DFT results

Q: What does DFT-PBEsol give for Mo2Cr3Fe (R-3m) (-3% uniaxial strain along [11-20])?
A: The DOS near E<sub>F</sub> (about ±0.2 eV) is 1.391 states/eV per atom, the E(ε) − E(0) is 10.19 meV/atom and the σ (uniaxial, tension positive) is -9.010 GPa.

Task: estimate the HISS result for CaZr2Co2 (I4/mmm).
Answer: DOS near E<sub>F</sub> (about ±0.2 eV) 0.555 states/eV per atom, elastic constant C<sub>11</sub> 118.3 GPa, elastic constant C<sub>12</sub> 130.1 GPa, elastic constant C<sub>13</sub> 72.40 GPa, elastic constant C<sub>33</sub> 130.2 GPa and elastic constant C<sub>44</sub> 29.93 GPa